DFT results

In₃Al₂GaP₆ (Cm) by vdW-DF-C09 (remark: doubtful: it includes the strain energy of another functional's geometry) -> enthalpy of mixing ΔH_mix from the Cm end members InGaP₂ and InAlP₂ 0.717 meV/atom